First-principles data

Formula & Space group & Case & Functional & Remark & Result \\
\hline
rhombohedral perovskite lanthanum aluminium oxide & - & copper-for-aluminum substitution, net spin 2 μB at charge 0 and 1 μB at charge -1 & r2SCAN + one-dimensional multiphonon theory with HSE06 coupling & from an extrapolated curve; other routes probably dominate; such values missed their lab check badly, and real capture can be far faster & electron-capture cross section of the 0 charge state at 300 K, direct multiphonon process 1.5e-24 cm² \\
reaction CoCp(CO)2* → Co(cyclo[CCHCHCHCH])(CO)2* + H* on Si-terminated CoSi2(111) precovered with 2.7 N(CH3)2 per nm² & - & 1.49 nm² cell & harmonic transition-state theory on RPBE//rev-vdW-DF2 & may be too fast, as any rise to the separated fragments isn't counted; the reactant is unbound in this method, so this means little & base-10 logarithm of the forward reaction rate constant in s⁻¹ at 200 °C -0.2; base-10 logarithm of the forward reaction rate constant in s⁻¹ at 300 °C 2.0; base-10 logarithm of the forward reaction rate constant in s⁻¹ at 400 °C 3.6 \\
gaseous FCO & - & name: fluoroformyl radical & G0W0@ωB97X-D3(BJ)//ωB97X-D3(BJ) & not checked against measurements & electron binding energy of occupied level 7, numbered downward from the highest with degenerate levels taken together 18.8 eV; electron binding energy of occupied level 8, numbered downward from the highest with degenerate levels taken together 18.9 eV; electron binding energy of occupied level 9, numbered downward from the highest with degenerate levels taken together 21.8 eV; electron binding energy of occupied level 10, numbered downward from the highest with degenerate levels taken together 22.5 eV; electron binding energy of occupied level 11, numbered downward from the highest with degenerate levels taken together 34.9 eV; electron binding energy of occupied level 12, numbered downward from the highest with degenerate levels taken together 40.0 eV \\
carbon impurity at the CSL Σ5 (210)[001] symmetric tilt boundary in fcc silver & - & one solute atom per 0.75 nm² & DFT (r2SCAN) & not checked against measurements & E$_{seg}$^FS (interstitial site in bulk Ag → most stable site on either fracture surface, negative = bound) -0.34 eV \\
near-interfacial H_i defect in an a-Al$_{2}$O$_{3}$/a-SiO$_{2}$ stack & - & 3.0 Å into the amorphous Al2O3 from interface 1, bonded to 1 O at charge +1, bonded to 2 Al at charge -1 & HISS & one site in one model; a metastable level in HSE06; includes a wider rearrangement of the stack; the H stays a proton, with its electrons on the stack's own atoms; its depth differs with its charge; the same calculation in HSE06 missed its lab check & trap energy E$_{T}$ − E$_{V}$ for the +1/0 transition, with respect to the a-Al$_{2}$O$_{3}$ valence band 5.38 eV \\
reaction Ni(Me-amd)2* → Ni(Me-amd)* + Me-amd* on Ni/Si-terminated NiSi(111) precovered with 5.2 Cl per nm² & - & 1.54 nm² cell, Me-amd: N,N'-dimethylacetamidinate & rev-vdW-DF2 & the saddle has no imaginary mode on a rigid slab; the surface itself rearranges; the layer rearranges into a higher form than its reference, and a lower one may exist; the search may have missed a lower arrangement of the layer & Ni-N bond length in the transition state (breaking bond) 2.72 Å; net Bader charge of the adsorbate at the transition state -1.43 e; zero-point energy correction to the forward activation energy -0.01 eV \\
Ru(0001), with a quarter layer of O in hcp hollows (2×2) & - & band of the antisymmetric C-H stretch of CH3 bonded to N (mixed with the C-H stretch of CH3 bonded to N; the 3rd highest in wavenumber of 3 such; 2 modes per cell) at the reacting site after the step Hf(NMe2)4 → Hf(NMe2)3* + NMe2*, 1.0 nm² cell & rev-vdW-DF2 & not checked against measurements; the product may have lower forms & infrared intensity per cell for polarization perpendicular to the surface 1.3 km/mol \\
unpassivated InAs(110) surface & - & etch step *AsH2 + *AsH → *As + AsH3(g) (AsH3 forming from AsH2 and a neighbouring AsH; once the site has reacted with 3 HBr), 1.57 nm² cell & HSE06-D3(BJ)//r2SCAN+rVV10 & not checked against measurements; a better way to the gas may need less; includes a rearrangement after desorption & energy to desorb the gaseous product 0.06 eV \\
monoclinic gallium sesquioxide & - & complex formed by a calcium-for-gallium substitution and the oxygen vacancy, on the O site with 3 Ga neighbours at a mean 1.91 Å and the Ga site with 6 O neighbours at a mean 2.00 Å, net spin 1 μB at charge +2 and 0 μB at charge +1, in a metastable form at charge +2 & DD-r2SCAN & the carrier changes its orbital on the way; such barriers missed their lab check, and real ones can be far lower & classical barrier for electron capture at charge state +2 (configuration-coordinate diagram) 1.72 eV; nonradiative electron capture barrier in the Marcus approximation, charge state +2 before capture 1.90 eV \\
decomposition of AlH(CH$_{3}$)$_{2}$* to Al(CH$_{3}$)$_{2}$* + H* over Al/Rh-terminated RhAl(110) in the presence of coadsorbed CH$_{3}$ (7.9 nm⁻²) & - & 1.01 nm² cell & harmonic transition-state theory on rev-vdW-DF2 & this method missed its lab check on clean surfaces' barriers; the surface itself rearranges; the layer rearranges into a higher form than its reference, and a lower one may exist & base-10 logarithm of the forward reaction rate constant in s⁻¹ at 200 °C 7.5; base-10 logarithm of the forward reaction rate constant in s⁻¹ at 300 °C 8.0; base-10 logarithm of the forward reaction rate constant in s⁻¹ at 400 °C 8.4; log10 of the reverse rate coefficient in s⁻¹ per surface site at 300 °C, for unit coverages of the reacting species 7.4 \\
tantalum(III) nitride & P$\bar{6}$2m & nickel diffusing interstitially & DFT (r2SCAN) & - & Bader charge on Ni at the saddle point -0.23 e; local magnetic moment on Ni in the transition state 0 μ_B; V$_{rel}$ (saddle point) 14.0 Å³; minimum Ni-N distance at the transition state 1.78 Å; minimum Ni-Ta distance at the transition state 2.09 Å \\
gas-phase reaction WH$_{3}$F$_{3}$ + H$_{2}$ → WH$_{4}$F$_{2}$ + HF & - & - & transition-state theory with Eckart tunneling on PW6B95-D3(BJ)//ωB97X-D3(BJ) & the same calculation in ωB97M-V missed its lab check on rates & log10(k$_{∞}$/cm³ molecule⁻¹ s⁻¹) at 100 °C -29.2; log10(k$_{∞}$/cm³ molecule⁻¹ s⁻¹) at 200 °C -25.6; log10(k$_{∞}$/cm³ molecule⁻¹ s⁻¹) at 300 °C -23.3; log10(k$_{∞}$/cm³ molecule⁻¹ s⁻¹) at 400 °C -21.6 \\